Computed values

r2SCAN+rVV10 gives the reaction RuO4 → RuO3* + O* at a full inhibitor layer of trimethoxy(propyl)silane (bound by Si(nPr)(OMe)3 → SiC5H13O2* + CH3O*; 1.7 per nm²), less one molecule per cell, on TiN (100), bare (lateral cell area: 1.78 nm²) (remark: not checked against measurements; from a constrained structure, not a true saddle; its electronic state is in doubt) a transition-state energy (relative to the separated reactants) of -8.58 eV and a shift of the transition-state energy by the inhibitor (inhibited less uninhibited surface, each at its best site) of -1.60 eV.

rev-vdW-DF2//r2SCAN+rVV10 gives the reaction N-H* + MoCl5 → N-MoCl4* + HCl at a full inhibitor layer of 2,2,6,6-tetramethyl-3,5-heptanedione (enol) (bound by Hthd + NH2* → C11H19O2* + NH3; 1.7 per nm²), less one molecule per cell, on amorphous Si$_3$N$_4$ surface with 4.3 NH$_2$ nm⁻² and 4.3 NH nm⁻² (lateral cell area: 1.16 nm²) (remark: not checked against measurements; an unconfirmed saddle; its edge-sharing tetrahedra may be unusually reactive; one patch of a glass that a learned potential made; the reference layer relaxed to a lower form; the slab has a lower form) a transition-state energy (relative to the separated reactants) of -0.84 eV and a shift of the transition-state energy by the inhibitor (inhibited less uninhibited surface, each at its best site) of 0.00 eV.

rev-vdW-DF2//r2SCAN+rVV10 predicts that the reaction Ru(tmm)(CO)3 → Ru(tmm)(CO)2* + CO (Ru(tmm)(CO)3 = tricarbonyl(trimethylenemethane)ruthenium) at a full inhibitor layer of butylphosphonic acid (bound by BuPO3H2 + OH* → PC4H10O3* + H2O; 5.4 per nm²), less one molecule per cell, on amorphous Al$_2$O$_3$ with 7.2 OH/nm² (lateral cell area: 1.11 nm²) (remark: not checked against measurements; a structure isn't fully relaxed; from a constrained structure, not a true saddle; one patch of a glass that a learned potential made; other bonds change too; the reference layer relaxed to a lower form; the slab has a lower form) has a transition-state energy (relative to the separated reactants) of 5.99 eV, an activation barrier (from the adsorbed state) of 6.52 eV and a shift of the transition-state energy by the inhibitor (inhibited less uninhibited surface, each at its best site) of 5.11 eV.

ωB97M-V//r2SCAN+rVV10 gives the reaction O-H* + Hf(NEtMe)4 → O-Hf(NEtMe)3* + HNEtMe (Hf(NEtMe)4 = tetrakis(ethylmethylamido)hafnium) at a full inhibitor layer of acetic acid (bound by AcOH + OH* → C2H3O2* + H2O; 3.4 per nm²) on amorphous SiO2 with 4.1 OH per nm² (1.45 nm² cell) (remark: not checked against measurements; from a constrained structure, not a true saddle; one patch of a glass that a learned potential made; the slab has a lower form) a transition-state energy (relative to the separated reactants) of -0.52 eV and an activation barrier (from the adsorbed state) of 0.56 eV.

r2SCAN+rVV10 gives the reaction Ru(tmm)(CO)3 → Ru(tmm)(CO)2* + CO* (Ru(tmm)(CO)3 = tricarbonyl(trimethylenemethane)ruthenium) on clean Ru(0001) (lateral cell area: 1.01 nm²) (remark: this method missed its lab check on barriers; an unconfirmed saddle) a transition-state energy (relative to the separated reactants) of -3.94 eV.

rev-vdW-DF2//r2SCAN+rVV10 gives the reaction HfCl4 → HfCl3* + Cl* at a full inhibitor layer of bis(dimethylamino)dimethylsilane (bound by SiMe2(NMe2)2 → SiC4H12N* + C2H6N*; 1.3 per nm²) on clean W(110) (lateral cell area: 1.48 nm²) (remark: not checked against measurements; the inhibitors move aside, over an unknown barrier; the top may be a constrained point on the way into the layer) a transition-state energy (relative to the separated reactants) of -0.11 eV and a shift of the transition-state energy by the inhibitor (inhibited less uninhibited surface, each at its best site) of 2.51 eV.

rev-vdW-DF2//r2SCAN+rVV10 predicts that the reaction MoO2(acac)2 → C10H13MoO6* + H* (by C-H scission; MoO2(acac)2 = bis(acetylacetonato)dioxomolybdenum) at a full inhibitor layer of (dimethylamino)trimethylsilane (bound by SiMe3(NMe2) → SiC5H14N* + ½ H2; 2.0 per nm²) on clean Mo(110) (lateral cell area: 1.54 nm²) (remark: not checked against measurements; a higher saddle may lie on the way; an unconfirmed saddle; the inhibitors move aside, over an unknown barrier) has a transition-state energy (relative to the separated reactants) of -2.58 eV, an activation barrier (from the adsorbed state) of 0.29 eV and a shift of the transition-state energy by the inhibitor (inhibited less uninhibited surface, each at its best site) of 3.25 eV.

HSE06-D3(BJ)//r2SCAN+rVV10 predicts that the reaction Hf(NMe2)4 → HfC8H24N4(H)* (in which the surface's O-H bond parts, with what it took from the surface in brackets; Hf(NMe2)4 = tetrakis(dimethylamido)hafnium) at a full inhibitor layer of trimethoxy(phenyl)silane (bound by SiPh(OMe)3 + H* → SiC8H11O2* + CH4O; 2.5 per nm²) on amorphous HfO$_2$ with 6.7 OH/nm² (lateral cell area: 1.19 nm²) (remark: not checked against measurements; a surface atom is drawn up, over an unknown barrier; an unconfirmed saddle; one patch of a glass that a learned potential made) has a transition-state energy (relative to the separated reactants) of 0.91 eV, an activation barrier (from the adsorbed state) of 1.78 eV and a shift of the transition-state energy by the inhibitor (inhibited less uninhibited surface, each at its best site) of 3.38 eV.

optB88-vdW//r2SCAN+rVV10 gives the reaction N-H* + MoOF4 → N-MoF4(OH)* on AlN(0001), with NH2 on three in four of the top Al atoms and NH3 on the rest (1.00 nm² cell) (remark: r2SCAN+rVV10 missed its lab check on barriers; a lower path may exist; other bonds change too; the polar slab has an unscreened field) a transition-state energy (relative to the separated reactants) of -0.24 eV.